Calculated properties

Task: estimate the GGA-PBEsol result for the (100) surface plane of W₆Mo (I4/mmm, No. 139) (7.9 Å thick film) (remark: doubtful: this method may have relaxed the cell to another structure than the given one).
Answer: surface energy γ 4.3 J/m2

Q: What does DFT-LDA give for the (100) surface plane of CaPdCd (Pnma, No. 62) (10.8 Å thick film) (remark: doubtful: it includes the strain energy of another functional's geometry)?
A: The surface energy γ is 1.3 J/m2.

Task: estimate the GGA-PBEsol result for the (010) surface plane of InHBr (C2/m, No. 12) (13.1 Å thick film).
Answer: surface energy γ 0.1 J/m2

Task: estimate the r2SCAN meta-GGA result for the (100) surface of IrCu8 (I4/mmm) (7.6 Å film).
Answer: surface energy γ 1.8 J/m2

Task: estimate the r2SCAN meta-GGA result for the (100) surface plane of La₆Ag₅Al (Cmmm, No. 65) (7.9 Å thick film).
Answer: surface energy γ 0.8 J/m2

Q: What does optPBE-vdW give for the (100) surface plane of NbVO₅ (P4/nmm, No. 129) (13.5 Å thick film) (remark: doubtful: it includes the strain energy of another functional's geometry)?
A: The surface energy γ is 0.7 J/m2.

Q: What does PET-OMAD-S (machine-learned potential) give for the (110) surface of ScAg2Zn (P4mm) (9.4 Å film)?
A: The surface energy γ is 1.1 J/m2.

Task: estimate the PET-OMAD-S (machine-learned potential) result for the (110) surface of WMoGe2Si2 (P4/mmm) (4.6 Å film).
Answer: surface energy γ 1.9 J/m2